First-principles data

formula  symmetry  case  method  result
trigonal Bi2 Sb1 Y3  #164  -  r2SCAN+rVV10  formation enthalpy -1.2 eV/atom
orthorhombic Ga1 Ir2 Y6  #71  -  r²SCAN  interband imaginary permittivity ε″ at 3 eV 11; interband imaginary permittivity ε″ at 5 eV 7.0
orthorhombic Fe2 Rh1  #63  -  r²SCAN  magnetic moment per atom 2.3 μB per atom
orthorhombic Au2 Pd8 Te1  #71  -  r²SCAN  400–700 nm absorption cross section per volume of a sphere in water in the small-particle limit 19 μm²/μm³; 700–1350 nm absorption cross section per volume of a sphere in water in the small-particle limit 4.4 μm²/μm³
cubic Ir1 Mo1 Ta1 V1  #216  -  r²SCAN  V local moment 0.84 μ_B; Mo local moment -0.22 μ_B; Ir local moment 0.07 μ_B
monoclinic Cl9 Cu1 K3 Mg2  #12  -  r²SCAN  conduction-band effective mass 4.60 mₑ
orthorhombic lanthanum dititanate  #36  -  r²SCAN  m*$_{DOS}$ (electrons) 2.2 mₑ; N$_C$ (300 K) 8.1e+19 cm^-3; CB1–CB2 separation 0.03 eV; effective hole mass 4.6 mₑ; m$_{dh}$* 9.0 mₑ; effective density of states in the valence band at room temperature 6.7e+20 cm^-3
Sr5Ca3Mn7FeO24  Cm  -  r2SCAN+U  Sr 4d PDOS at E$_F$ (states/eV/Sr atom) 0.004; Ca 3d PDOS at E$_F$ (states/eV/Ca atom) 0.004; Mn 3d PDOS at E$_F$ (states/eV/Mn atom) 0.020; Fe 3d PDOS at E$_F$ (states/eV/Fe atom) 0.17; O 2p PDOS at E$_F$ (states/eV/O atom) 0.076
orthorhombic Au1 C4 Zr6  #63  -  r²SCAN  shortest Zr–C bond length 2.26 Å; shortest Zr–Au bond length 2.73 Å
BaCa2Ti2H14  I4/mmm  -  r²SCAN  bulk modulus B 59 GPa
La2PtCu2  C2/m  -  r²SCAN  average volume per atom 23 A^3/atom
monoclinic Mg3 Sr1 Zn1  #11  -  r²SCAN  400–700 nm absorption cross section per volume of a sphere in water in the small-particle limit 16 μm²/μm³; 700–1350 nm absorption cross section per volume of a sphere in water in the small-particle limit 3.5 μm²/μm³
Rb3AcV2O8  P-3m1  -  r²SCAN  m*$_{DOS}$ (electrons) 2.8 mₑ; N$_C$ (300 K) 1.2e+20 cm^-3; CB1–CB2 separation 0.00 eV; effective hole mass 6.7 mₑ; m$_{dh}$* 17 mₑ; effective density of states in the valence band at room temperature 1.8e+21 cm^-3
SrY2RhO6  P21/c  -  r²SCAN  shear elastic modulus 56.3 GPa; Young's modulus E 146 GPa; ν 0.30; theoretical density 5.65 g/cc; bulk modulus (K) 113 GPa; universal elastic anisotropy index 0.60
orthorhombic Al1 Cu6 Sn1  #25  119Sn Mössbauer parameters  r²SCAN  isomeric shift of Sn referred to CaSnO$_3$ or SnO$_2$ 1.52 mm/s; nuclear quadrupole splitting of Sn 0.15 mm/s; V$_{zz}$(Sn) -1.71 ×10²¹ V/m²; Sn-site field-gradient asymmetry parameter 0.63
monoclinic Ag3 As11  #8  -  r2SCAN+rVV10  bulk modulus B 46 GPa
rhombohedral Cl1 H2 Y1  #166  -  r2SCAN + SOC  spin splitting of the valence band 0.00 meV; spin-splitting parameter α of the valence band 0.00 eV Å; CB spin splitting 0.00 meV; SOC-induced spin-splitting parameter α (conduction band) 0.00 eV Å
tetragonal Gd2 O5 Re1  #87  -  r²SCAN  ab-plane effective electron mass 1.9 mₑ; electron effective mass along [001] 1.3 mₑ
monoclinic F6 Hg1 K2 Rb1  #14  -  HSE  calculated band gap 1.6 eV
triclinic C$_{11}$H$_{15}$ClN$_4$O$_2$  #2  -  r2SCAN+rVV10  hull distance 313 meV/atom; cohesive energy per atom 4.55 eV/atom; theoretical density 1.56 g/cc
tetragonal Cu2 Hf1 Si4 Ti1  #99  -  r²SCAN  shortest Cu–Si bond length 2.38 Å; nearest-neighbour spacing d(Si–Si) 2.56 Å; shortest Ti–Si bond length 2.64 Å; shortest Hf–Si bond length 2.71 Å
monoclinic Fe1 La1 Ni1 O6 Zn1  #8  -  r2SCAN+U  Drude plasma energy ħΩ_p 0.64 eV; root-mean-square Fermi velocity 2.04 ×10⁵ m/s; ρ$_0$ × λ 265 ×10⁻¹⁶ Ω m²; min. plasma freq. 0.41 eV; ω$_p$,max 0.73 eV; ρ$_{0λ}$ along the best axis 208 ×10⁻¹⁶ Ω m²
orthorhombic Co3 Si4 Zr2  #64  -  r²SCAN  formation enthalpy -0.7 eV/atom
triclinic Co1 F5 Zn1  #2  -  HSE  max. abs. magnetic moment per Co atom (within atomic spheres) 3.17 μ_B; max. abs. magnetic moment per F atom (within atomic spheres) 0.14 μ_B